[DFT (PBEsol)] interphase-boundary diffusion of Mg along coincidence-matched Cu(111)/N-terminated WC-prototype TaN(0001), near-coincidence 4:3 cell, rotated through 30°, TaN layer under -0.6% and -0.6% in-plane strain (remark: the same calculation in r2SCAN missed its lab check; an idealized interface): solute segregation energy from the preferred site in bulk copper (negative for binding) = -1.09 eV
[RPBE] Hf diffusion along the Σ11 symmetric tilt grain boundary of fcc Cu with boundary plane (113) and tilt axis [1-10] (remark: the same calculation in r2SCAN missed its lab check): solute segregation energy from the preferred site in bulk copper (negative for binding) = -0.32 eV